DFT results

SevenNet-l3i5 (machine-learned potential) run on ordered InTe0.25Se0.25S0.5, two-dimensional crystal (remark: without LO-TO splitting) finished: highest-frequency Γ mode without LO–TO splitting = 257 cm⁻¹
DFT (PBE) run on ordered Sc0.75Al0.25N (Pm), -3% biaxial strain in the (010) plane finished: volume = 12 Å³/atom